Calculations on an O atom (bonded to 1 In, 1 Ga and 1 Zn; 2.95 Å from the defect) at an O vacancy holding two H (charge +2; as one H on metal and a hydroxyl; the missing O was bonded to 3 In and 1 Zn; nearest metals In at 2.0 Å, Zn at 2.1 Å, In at 2.3 Å, In at 2.7 Å and Ga at 3.1 Å) in amorphous In-Ga-Zn oxide (In:Ga:Zn = 4:2:3) with DFT (r2SCAN) (remark: not checked against measurements; a learned potential made the glass; without the cell's charged background, about 0.2 eV higher per unit of positive charge; with the core hole its sign may differ) yield an initial-state oxygen 1s core-electron binding energy minus its mean value in the film without defects of 0.05 eV and a change in the atom's initial-state O 1s binding energy on introducing the defect of -0.06 eV.
With rev-vdW-DF2 on r2SCAN+rVV10 geometries, we obtain for one Kr atom in OSG network (SiCOH) of composition Si30C10O55H30 with a third as many CH3 groups as silicon atoms (at the bottleneck of one simulation cell, centered 1.07 Å from the nearest atom of the unperturbed glass, shortest guest–host contact Kr···H 2.66 Å) (remark: not checked against measurements; the glass is a bond-switching model) a permeation barrier (highest point on the lowest-barrier path through the glass, relative to the free gas) of 0.48 eV and a diffusion energy barrier ΔE_diff (top of the easiest pathway through the glass, with the lowest-energy site as zero) of 0.68 eV.
With DFT (r2SCAN), we obtain for an interstitial nitrogen atom in cubic BAs in F-43m (in the q = -1 charge state) (remark: rough, as an atom is too loosely held to be harmonic) a bond-stretching force constant k between N and its nearest B neighbor of 33.5 eV/Å², a bond-stretching force constant k between N and its nearest As neighbor of 28.1 eV/Å², a bond-stretching force constant between nitrogen and its 2nd closest arsenic atom of 2.5 eV/Å² and a k_stretch(N–B) for the 2nd–3rd closest B atoms to N of 2.2 eV/Å².
Calculations on the aqueous cleavage of the Si-N bond of Si(SiH3)(NH2)2-NHSiH3 (a cluster model of silicon-rich nitride) by OH⁻ (3 further explicit waters, etchant at 1 mol/L, associative path) with ωB97M-V/C-PCM//B3LYP-D4 (remark: this method missed its lab check; ωB97M-V's Si-N barriers are far below those from measured etch rates) yield an overall free-energy barrier ΔG‡ (25 °C, largest climb from the reactants or any earlier minimum) of 55.2 kJ/mol and a log10 k (Eyring, per bond, k in s⁻¹, 25 °C, 1 M etchant) of 3.1.